Simulation summary

CsAmI3 in Cmcm, no. 63 by r²SCAN+rVV10 → site moments (Am) 6.71 μB
Ba3UTe7 in Imm2, no. 44 by r²SCAN+rVV10 → site moments (U) 2.14 μB
Y3Fe7Ga2 in R-3m by DFT-r2SCAN → site moments (Ga) -0.13 μB
Ca2YCu in P4mm, no. 99 by DFT-r2SCAN → site moments (Y) 0.06 μB
LaSc2Co in P4/mmm, no. 123 by DFT-r2SCAN → site moments (La) -0.10 μB, site moments (Sc) -0.20 μB, site moments (Co) 1.38 μB
CrMnIr2 in P4/mmm by DFT-r2SCAN → site moments (Cr) -2.73 μB, site moments (Mn) 3.31 μB
CrCoRh4Ga2 in P4/mmm, no. 123 by DFT-r2SCAN → site moments (Cr) 2.45 μB, site moments (Co) 2.05 μB, site moments (Rh) 0.20 μB
CaCrNiP2 in I-4m2, no. 119 by DFT-r2SCAN → site moments (Cr) 2.16 μB, site moments (Ni) -0.36 μB, site moments (P) -0.10 μB
K3WBr2Cl6 in C2/m, no. 12 by r²SCAN+U+rVV10 → site moments (W) 0.65 μB
MnPt4Al3 in R-3m, no. 166 by DFT-r2SCAN → site moments (Mn) 4.10 μB
NbCo2Ir in P4/mmm, no. 123 by DFT-r2SCAN → site moments (Nb) -0.30 μB, site moments (Co) 1.08 μB, site moments (Ir) 0.08 μB
TiCo2Au in P4/mmm, no. 123 by DFT-r2SCAN → site moments (Ti) -0.71 μB, site moments (Co) 1.12 μB
CrSi2-type VGe2 by DFT-r2SCAN → site moments (V) 0.43 μB
Na5V3F12 in P-62m, no. 189 by r²SCAN+U → site moments (V) 2.01 μB
CoInSn4 in C2/c by DFT-r2SCAN → site moments (Co) 0.92 μB
Sc2Pd3Al9 in C2/c, no. 15 by DFT-r2SCAN → site moments (Sc) 0.23 μB
C16H20Br6N6O2Re in P-1, no. 2 by r²SCAN+rVV10 → site moments (Re) 1.97 μB
Cs2Pd2NpSe4 in C2/m by r²SCAN+rVV10 → site moments (Pd) -0.08 μB, site moments (Np) 3.17 μB
RbIn2TiBr6 in P-1, no. 2 by r²SCAN+U+rVV10 → site moments (Ti) 0.88 μB
MoMnFe in Imma, no. 74 by DFT-r2SCAN → site moments (Mo) -0.09 μB, site moments (Fe) 1.63 μB
Sc9InAl2 in P4/mmm, no. 123 by DFT-r2SCAN → site moments (In) -0.07 μB, site moments (Al) -0.06 μB
PbYbF5 in C2/c, no. 15 by DFT-r2SCAN → site moments (Yb) 0.97 μB
CaCuMnSe3 in P21/m, no. 11 by DFT-r2SCAN → site moments (Cu) -0.07 μB, site moments (Mn) 4.07 μB
Sr6FeRu2O12 in C2/m by r²SCAN+U → site moments (Fe) 3.91 μB, site moments (Ru) 1.38 μB